## Cd2SeTe (F-43m)
PBEsol results
volume per atom: 31 Å^3/atom

## In2PAs (P-4m2), +2% biaxial strain in the (001) plane
LDA results
perpendicular strain ε⊥ along the (001) normal: -2.250 %

## B₃N₅Sb₂ (R3m), uniaxial [0001] strain of +2%
SevenNet-l3i5 (machine-learned potential) results
volume per atom: 10 Å^3/atom

## GeRh₆Si (P4/mmm)
LDA results
remark: doubtful: it includes the strain energy of another functional's geometry
enthalpy of formation: -0.3 eV/atom

## Fe₃Sn (P6₃/mmc), magnetic moments reversed on every other (0001) plane
PBEsol results
N(E) within ~0.2 eV of EF: 1.010 states/eV per atom
largest single-site spin moment (m_max): 1.976 Bohr magnetons
energy relative to the ferromagnetically initialized state: 160.8 meV per Fe atom
measured: Fe3Sn (D0_19, P63/mmc): ordered moment = 2.27 μB (for Fe, 77 K)

## HgSTeZn (R3m)
LDA results
volume per atom: 26 Å^3/atom

## InSnSr (Pnma)
MACE-MPA-0 (machine-learned potential) results
modulus of rigidity (Hill average): 13.95 GPa
VRH Young's modulus: 36.74 GPa

## A15 Cr₃Si, biaxial ε∥ = -1.2%, (111) plane
PBEsol results
N(E) within ~0.2 eV of EF: 0.700 states/eV per atom

## Ge7C (Amm2)
MACE-MPA-0 (machine-learned potential) results
incompressibility: 71 GPa

## Cl₄Cs₂InLi (P4mm)
HSE06 results
calculated Eg (direct): 4.176 eV

## Mn₂Ti Laves phase, biaxial ε∥ = +2.4%, (0001) plane
PBEsol results
calculated energy band gap: 0.0 eV

## C₂ScTa (R-3m), biaxial ε∥ = +0.8%, (0001) plane
PBEsol results
N(E) within ~0.2 eV of EF: 0.149 states/eV per atom
strain energy Es: 2.475 meV atom⁻¹
mean in-plane normal stress in the tension-positive convention: 4.234 GPa